Formula	Space group	System	Functional	Remark	Result
Mo3Ta4	C2/m, #12	(001) in-plane biaxial strain of +1%	SOGGA11	-	density of states within about 0.2 eV of the Fermi level 0.691 states/eV per atom; energy relative to the unstrained cell 3.240 meV/atom; mean in-plane stress, positive in tension 3.305 GPa
CuMn4Hf5	P4/mmm, #123	-	PBEsol	-	bulk modulus 161 GPa
Nb3Al4	I4/mmm	-	PET-OMat-S (machine-learned potential)	without LO-TO splitting	top optical phonon 300 cm⁻¹
F	P21/c, #14	-	r²SCAN+D3(BJ)	doubtful: it relaxed to a cell whose proportions differ from the given one's by over 8%	shear modulus (Hill average) 5.17 GPa; Young's modulus (Hill average) 13.54 GPa; Poisson's ratio (Hill average) 0.310
Mo4ZrHfO16	C2, #5	(001) in-plane biaxial strain of +1%	WC	-	mean electron mass 1.64 electron masses
4Hb-TaS2	-	uniaxial [1-100] strain of -3%	rMGGAC	-	density of states within about 0.4 eV of the Fermi level 0.488 states/eV per atom
InRhZrMg	F-43m, #216	-	optB86b-vdW	-	elastic constant C44 81.98 GPa; Poisson's ratio (Hill average) 0.335; longitudinal speed of sound in a polycrystal 4.851 km/s; transverse speed of sound in a polycrystal 2.417 km/s; elastic Debye temperature 308.6 K
Ni2Au3CuSn6	P-31c	-	r2SCAN	-	lattice constant a 7.189 Å; lattice constant c 10.65 Å; density 10.34 g/cm³; mean distance to the nearest neighbour 2.629 Å; shortest distance from Sn to its first shell of neighbours 2.625 Å; longest distance from Sn to its first shell of neighbours 2.864 Å